According to HSE, Hf2As3S [No. 99] (remark: doubtful: it includes the strain energy of another functional's geometry) has a heat of formation of -1.01 eV/atom.